DFT results

DFT (r2SCAN) predicts that novgorodovaite (Ca2(C2O4)Cl2·2H2O) has a nearest-neighbour H–O distance of 0.98 Å, a nearest-neighbour C–O distance of 1.26 Å, a nearest-neighbour H–Cl distance of 2.16 Å and a nearest-neighbour Ca–O distance of 2.43 Å.
DFT (r2SCAN) gives BiTeO4 (Cc, no. 9) a Fröhlich α (electrons) of 2.63, an electron polaron binding energy of 144 meV, a m*_pol (electron) of 1.6 m0, a hole Fröhlich coupling constant of 3.58, a polaron binding energy Ep (holes) of 199 meV and an average longitudinal optical (LO) phonon energy of 53 meV.
DFT-PBEsol gives MnZn2 (I41/amd) an electrical resistivity along the a axis at 300 K of 15 uOhm cm and a ρ (I ∥ c) at 300 K of 80 uOhm cm.
DFT (r2SCAN) predicts that GaAgSiS4 (I-4, no. 82) (remark: signs depend on the cell's orientation) has an electro-optic tensor element r41 of 3.47 pm/V, an electro-optic tensor element r63 of 2.77 pm/V, an electro-optic tensor element r13 of -1.55 pm/V and an electro-optic tensor element r51 of -1.39 pm/V.
r²SCAN with spin–orbit coupling gives holes in the valence band of lithium hydrogen tartrate (C4H5LiO6) (P2_1, no. 4) (remark: The holes are so heavy that they may hop rather than move in bands, which the calculation assumes) a Seebeck coefficient α for a doping density of 1e+18/cm³ at 900 K of 838 μV/K, a Seebeck coefficient α for a doping density of 1e+19/cm³ at 900 K of 640 μV/K, a Seebeck coefficient α for a doping density of 1e+20/cm³ at 900 K of 441 μV/K and a Seebeck coefficient α for a doping density of 1e+21/cm³ at 900 K of 239 μV/K.
DFT (r2SCAN) predicts that GaCu2BS4 (I-4, no. 82) (temperature: 600 K) has a cubic anharmonicity of the forces at classical thermal amplitudes as a percentage of the harmonic term of 24, a Γ_4ph as a percentage of Γ_total for heat-carrying phonons of 16 and a Wigner coherence term as a percentage of total κL of 6.
r²SCAN with spin–orbit coupling predicts that holes in the valence band of rock-salt gallium nitride (Fm-3m, no. 225) (remark: The undoped crystal's own electrons and holes change the coefficient by 10 μV/K or more up to 10¹⁸ per cm³ at 900 K, and the second set's often at heavier doping and lower temperature too. Those values hang on the gap, and on giving electrons and holes the same relaxation time. r2SCAN usually makes a gap too narrow. HSE06 gives these bands a gap of 1.90 eV) has a Seebeck coefficient α for a doping density of 1e+18/cm³ at 600 K of 817 μV/K, a Seebeck coefficient α for a doping density of 1e+19/cm³ at 600 K of 619 μV/K, a Seebeck coefficient α for a doping density of 1e+20/cm³ at 600 K of 422 μV/K and a Seebeck coefficient α for a doping density of 1e+21/cm³ at 600 K of 230 μV/K.
r²SCAN with spin–orbit coupling predicts that n-type conduction in GaTaF6 (gallium tantalum fluoride) (Fm-3m, no. 225) (remark: The electrons are so heavy that they may hop rather than move in bands, which the calculation assumes) has a Seebeck coefficient α for a doping density of 1e+18/cm³ at 300 K of -781 μV/K, a Seebeck coefficient α for a doping density of 1e+19/cm³ at 300 K of -583 μV/K, a Seebeck coefficient α for a doping density of 1e+20/cm³ at 300 K of -384 μV/K and a Seebeck coefficient α for a doping density of 1e+21/cm³ at 300 K of -187 μV/K.
DFT (r2SCAN) gives Dy2W3O12 (C2/c) (at 600 K) an a-axis phonon thermal conductivity κph of 1.3 W/m-K, a lattice contribution to the b-axis thermal conductivity of 1.3 W/m-K and a lattice thermal conductivity along the c axis of 1.3 W/m-K.
DFT (r2SCAN) gives ZrBiSbO6 (P-31c, no. 163) a static relative permittivity of 40.7.
r²SCAN and r²SCAN+rVV10 gives Ba3LaBiS6 (barium lanthanum bismuth sulfide) (R-3c, no. 167) a maximum polar LO phonon wavenumber of 292 cm^-1.
As measured, Ca4O(PO4)2 (P21) has a refractive index of 1.656 (at 589 nm, greatest principal value). DFT (r2SCAN) predicts that Ca4O(PO4)2 (P21) has a refractive index n for polarisation along θ = 77° from z, φ = 180° from x of 1.675, a refractive index for polarisation parallel to the b-axis of 1.677 and a refractive index n for polarisation along θ = 13° from z, φ = 0° from x of 1.684.